Simulation summary

Ba2Cr3As2O2 [I4/mmm, tetragonal]
functional: r2SCAN+rVV10
mass per unit volume: 5.99 g/cm^3
energy relative to competing phases: 11 meV/atom
cohesive energy: 4.59 eV per atom

CaAcAl [P63/mmc], (11-22) surface
functional: DFT (r2SCAN)
vacuum work function: 2.7 eV

Ag2CdSnTe3S [Cm, monoclinic], Ge at the Cd position
functional: the study of a defect in DD-RSH-CAM (with r2SCAN+rVV10's lattice and size correction)
DD-RSH-CAM donor transition level below the conduction band minimum: 0.68 eV
min(E_T − E_V, E_C − E_T) for the deepest defect level in DD-RSH-CAM: 0.24 eV

In6S7 [P21/m]
functional: the study of doping limits (r2SCAN, against HSE06's band edges)
depth of the n-type pinning level below the bottom of the conduction band: 0.60 eV

CeHf2N4 [Cmcm, orthorhombic]
functional: DFT (r2SCAN)
formation enthalpy: -1.8 eV per atom

LiTc3As2 [C2/m]
functional: DFT (r2SCAN)
G: 43 GPa
E: 105 GPa

K2Ni2TeO6 [C2/m, monoclinic]
functional: r2SCAN+U
G: 47 GPa
E: 120 GPa

WAlSi(11-20) slab [P3_212, trigonal]
functional: DFT (LDA)
specific surface energy: 2.6 J m-2

Ba3Al2N4(101) slab [Pnna, orthorhombic]
functional: DFT (r2SCAN)
specific surface energy: 0.9 J m-2

Ca7Zr8Sb(BO3)16 [P-1]
functional: PBE0
calculated E_gap: 2.9 eV

Ti3C2N(114) slab [Immm, orthorhombic]
functional: RPA, on RPBE's structures
adsorption energy of CO in the random phase approximation: -1.65 eV

TlLaMo2O8 [I-4, tetragonal]
functional: DFT (r2SCAN)
self-trapping energy for holes: 0.544 eV
STH level depth: 1.34 eV

MgZr4N5(001) slab [I4/m, tetragonal]
functional: DFT (r2SCAN)
remark: on (001), with the saddle 0.05 eV below the gas
kinetic barrier to dissociative adsorption of NH3 gas with the r2SCAN meta-GGA: 0.00 eV

HfZr4N4 [I4/m]
functional: DFT (r2SCAN)
cell volume per atom: 13 Å^3/atom

Ta3Ga2 [P4/mbm, tetragonal]
functional: r2SCAN+rVV10
total magnetic moment per atom: 0.0 μB per atom

K3BiO4 [P-1, triclinic]
functional: G0W0@r2SCAN
one-shot GW band gap: 3.75 eV